crystal; symmetry; functional; formation enthalpy [eV/atom]
Cs2PbBrI3; #71; PET-MAD-S 1.6 (machine-learned potential); -1.57
IrCuZnSn; #119; HSE06; -0.17